First-principles data

PbBa4Cl10 [#166] by HSE06 -> theoretical band gap 5.51 eV
Tl(HF)2(AsF6) [C2/m] by r2SCAN -> electron mass (at 7° from c) 0.88 m_e, electron mass (along b) 1.1 m_e, electron mass (at 7° from the normal to the bc plane) 1.2 m_e
HfLa2Se5 [#62] by r2SCAN -> shear modulus 34.2 GPa, Young's modulus 88.0 GPa, Poisson ratio 0.29, density 7.06 g/cm³, hydrostatic bulk modulus 65.5 GPa, universal anisotropy index 0.69
Ag2O (silver(I) oxide) [#72] by r2SCAN -> mean Bader basin volume (Ag) 19.2 Å³, mean Bader basin volume (O) 11.2 Å³
Lu2(CN2)3 [R-3c] by r2SCAN -> electrons per atom (filled shells, Lu 5d) 1.3, band centre from the valence band top (filled shells, Lu 5d) -3.71 eV, electrons per atom (filled shells, Lu 4f) 14, band centre from the valence band top (filled shells, Lu 4f) -2.63 eV, electrons per atom (filled shells, C 2p) 1.9, band centre from the valence band top (filled shells, C 2p) -4.55 eV
C15H16IN3O5 [#2] by r2SCAN+rVV10 -> energy above hull 296 meV/atom, cohesive energy 4.80 eV/atom, density 1.87 g/cm³, formation energy with spin-orbit coupling -0.222 eV/atom
AlCo2Zr2 [#65] by r2SCAN -> quadrupole coupling size (Co) 70.3 MHz, highest NQR line (Co) 14.4 MHz, field gradient Vzz (Al) -4.44 ×10²¹ V/m², field gradient's asymmetry (Al) 0.46, quadrupole coupling size (Al) 15.7 MHz, highest NQR line (Al) 4.55 MHz
GaNaH3BP2O10 [#15] by r2SCAN -> nearest neighbours (H–O) 0.97 Å, nearest neighbours (B–O) 1.46 Å, nearest neighbours (P–O) 1.52 Å, nearest neighbours (Ga–O) 1.93 Å, nearest neighbours (Na–O) 2.47 Å
IrCoLaP2 [#119] by r2SCAN -> states at the Fermi level 0.55 per eV per atom
Ba3P6O6N8 [P-3] by r2SCAN + SOC -> valence spin splitting 0.00 meV, valence spin splitting coefficient α 0.00 eV Å, conduction spin splitting 0.00 meV, conduction spin splitting coefficient α 0.00 eV Å
Y3Sc2Zn3 [Immm] by r2SCAN -> plasma frequency 2.84 eV, rms Fermi velocity 2.42 ×10⁵ m/s, resistivity times mean free path 16.8 ×10⁻¹⁶ Ω m², lowest plasma frequency 2.23 eV, highest plasma frequency 3.35 eV, resistivity times mean free path along best axis 14.1 ×10⁻¹⁶ Ω m²
Li3NpCl8 [R-3m] by r2SCAN+rVV10 -> nearest neighbours (Li–Cl) 2.42 Å, nearest neighbours (Np–Cl) 2.52 Å
GaAu3Ag4 [#71] by r2SCAN -> colour CIELAB (L*) 94, colour CIELAB (a*) -5, colour CIELAB (b*) 16, colour CIELAB (C*) 17
In4CdP4S [#160] by r2SCAN+rVV10 -> bulk over shear modulus 2.30, longitudinal sound speed 4.78 km/s, transverse sound speed 2.51 km/s, mean sound speed 2.81 km/s, Debye temperature 284 K, minimum lattice thermal conductivity 0.63 W/(m K)
AuIr3La8Te4 [#166] by r2SCAN+rVV10 -> states at the Fermi level 0.75 per eV per atom
CdTl2Br4 [#55] by r2SCAN+rVV10 -> theoretical least direct gap 3.19 eV, theoretical band gap with spin-orbit coupling 2.78 eV
Fe7Co2 [P-3m1] by r2SCAN -> interband ε2 (0.5 eV) 31, interband ε2 (0.75 eV) 26, interband ε2 (1 eV) 29, interband ε2 (1.25 eV) 26, interband ε2 (1.5 eV) 23, interband ε2 (2 eV) 21
Ir3Lu2Si5 [#72] by r2SCAN -> interband ε2 (3 eV) 11, interband ε2 (5 eV) 12
Pd4BaP2 [#136] by r2SCAN -> field gradient Vzz (Ba) 13.7 ×10²¹ V/m², field gradient's asymmetry (Ba) 0.15, quadrupole coupling size (Ba) 78.3 MHz, highest NQR line (Ba) 39.3 MHz, field gradient Vzz (P) -5.21 ×10²¹ V/m², field gradient's asymmetry (P) 0.42
Ir3MnBa2O12 [#166] by r2SCAN -> elastic constant (C11) 206 GPa, elastic constant (C12) 60.3 GPa, elastic constant (C13) 69.6 GPa, elastic constant (C33) 276 GPa, elastic constant (C44) 70.5 GPa, elastic constant (C14) 0.5 GPa
OsBi2SrO8 [#65] by r2SCAN -> mean electron mass 0.41 m_e
UCr3Na4O14 [#2] by r2SCAN -> energy above hull 0.0 meV/atom, cohesive energy 4.98 eV/atom, density 3.73 g/cm³, formation energy with spin-orbit coupling -2.254 eV/atom
CuSb [#194] by r2SCAN -> permittivity at 633 nm (ε1) -24, permittivity at 633 nm (ε2) 15
Al2BeS4 [#121] by r2SCAN -> mean Bader charge (Be) 1.68 e, mean Bader charge (Al) 2.35 e, mean Bader charge (S) -1.59 e
AlCoSi [#11] by r2SCAN -> resistivity times mean free path along worst axis 16.4 ×10⁻¹⁶ Ω m²
Cs2H2SiP4O14 [P-1] by r2SCAN -> elastic constant (C45) -0.1 GPa, elastic constant (C46) -1.8 GPa, elastic constant (C56) -2.8 GPa
Cu5Pd7La [#44] by r2SCAN -> colour CIELAB (L*) 79, colour CIELAB (a*) 1, colour CIELAB (b*) 2, colour CIELAB (C*) 3
Pd9Pt2Au [P4/mmm] by r2SCAN -> plasma frequency 5.49 eV, rms Fermi velocity 3.29 ×10⁵ m/s, resistivity times mean free path 7.11 ×10⁻¹⁶ Ω m², lowest plasma frequency 5.25 eV, highest plasma frequency 5.61 eV, resistivity times mean free path along best axis 6.79 ×10⁻¹⁶ Ω m²
CdMn2Cl6 [C2/m] by HSE06 -> theoretical band gap 4.69 eV
Nd2O2(CN2) (neodymium dioxymonocyanamide) [#164] by r2SCAN -> field gradient Vzz (N) 1.38 ×10²¹ V/m², field gradient's asymmetry (N) 0.00, quadrupole coupling size (N) 0.683 MHz, highest NQR line (N) 0.512 MHz
ThAlCsTe4 [#11] by r2SCAN+rVV10 -> field gradient Vzz (Cs) 3.38 ×10²¹ V/m², field gradient's asymmetry (Cs) 0.42, quadrupole coupling size (Cs) 0.280 MHz, highest NQR line (Cs) 0.059 MHz, field gradient Vzz (Al) 0.85 ×10²¹ V/m², field gradient's asymmetry (Al) 0.86
IrNi8 [#139] by r2SCAN -> interband ε2 (3 eV) 12, interband ε2 (5 eV) 4.5